[r2SCAN meta-GGA] Al2Ga2Ca(112) surface [I4/mmm], Ga-terminated, with CaAl2 beneath: mean in-plane tensile surface stress = 1.8 N/m
[r2SCAN meta-GGA] Ca3Si2As4 [P21/c], (10-1) surface, ending in Si over SiAs: mean in-plane tensile surface stress = 0.6 N/m
[r2SCAN meta-GGA] gupeiite (Fe3Si), (110) facet, Fe3Si-terminated, with Fe3Si beneath: mean in-plane tensile surface stress = 1.9 N/m
[r²SCAN+U] KCrV2O7 [P2/c], (100) surface, ending in half a plane of K over O: mean in-plane tensile surface stress = 0.0 N/m
[r2SCAN meta-GGA] La(H2PO2)3 [P-1], (101) surface, ending in H (out of H2O) over PO, H, H, H, HO (out of H2O) and PO: mean in-plane tensile surface stress = 0.2 N/m
[r²SCAN+rVV10] Cu2HgSiTe3S [Cm], (010) surface, ending in CuTe over HgSiTeS: mean in-plane tensile surface stress = 0.1 N/m
[r2SCAN meta-GGA] SnLa2S5(010) surface [Pbam], terminated by a half-occupied layer of SnS, with S beneath: mean in-plane tensile surface stress = 0.5 N/m
[r²SCAN+rVV10] SrZn2Sb2 [P-3m1], (10-10) surface, ending in half a plane of Sr over ZnSb: mean in-plane tensile surface stress = 0.3 N/m
[r2SCAN meta-GGA] TbAl2Si2 [P-3m1], (10-11) surface, ending in Al over Si: mean in-plane tensile surface stress = 0.2 N/m
[r2SCAN meta-GGA] YCoC [P42/mmc], (001) surface, ending in half a plane of CoC over Y: mean in-plane tensile surface stress = 0.3 N/m
[r2SCAN meta-GGA] V10Si6C(10-10) surface [P-31m], terminated by 2 Si, with 2 V beneath: mean in-plane tensile surface stress = 4.2 N/m
[r2SCAN meta-GGA] CdPt3(021) surface [Cmmm], CdPt3-terminated, with CdPt3 beneath: mean in-plane tensile surface stress = 4.3 N/m